In₂Ga₂AlAs₅ (space group I4̄m2, #119), neutral As on the In site (As_In), 30-atom cell, from the pure elements by r2SCAN+D4 => defect formation energy 2.1 eV
Ag₃Zn₆Ga₂BO₁₂ (space group I222, #23) by LDA (remark: doubtful: it includes the strain energy of another functional's geometry) => ΔHf -1.6 eV/atom
Pb₃S₂Se(100) surface (space group Immm, #71), 8.4 Å film by HSE06 => calculated min. direct gap 1.954 eV
ZrNiSi₂(001) surface (space group Cmcm, #63), 5.7 Å film by LDA => N(E) within ~0.2 eV of EF 0.660 states/eV per atom
CrMnAl2, (110) film, about 10 Å thick, with Cd for the outermost Al by WC => work function 4.3 eV
YCuSTe(100) surface (space group P2₁/c, #14), 12.4 Å film by GGA-PBEsol => surface energy per unit area 0.8 J m-2
Ge₂Sb₄S₃Te₅ (space group Cm, #8), Br incorporated on the S sublattice (Br_S) (site 1 of 3), 1 in 9 by r2SCAN+rVV10 (remark: doubtful) => substitutional energy 0.3 eV
Pb₄S₃Se (space group Pmmm, #47), neutral S on the Se site (S_Se), 32-atom cell by GW (G₀W₀@r2SCAN) => calculated maximum gap around the Fermi energy 0.687 eV, calculated E_gap (HOMO-LUMO) 0.687 eV
Y₂BiPS₂ (space group P4̄m2, #115) by HSE06 (remark: doubtful) => N(E) within ~0.4 eV of EF 0.029 states/eV per atom, ΔE_mix vs. P4/nmm YBiS and P4/nmm YPS -38.74 meV per atom
Ti₃CrC₄ (space group R3̄m, #166), neutral missing C atom (v_C) (next to 6 Ti), 32-atom cell, from the pure elements by r²SCAN => defect formation energy 1.2 eV
Y5AgIn4 (space group P4/mmm) by GGA-PBEsol => lowest zone-centre optic mode frequency (negative when imaginary) 43.11 cm^-1
GdLuNi₄Al₁₀ (space group C2/m, #12) by GGA-PBEsol => mass per unit volume 5.457 g/cm3, mean NN distance 2.432 Å, lattice parameter a 8.059 Å, cell parameter along the b axis 9.330 Å, unit cell dimension c 7.714 Å, conventional-cell β 118.6 degrees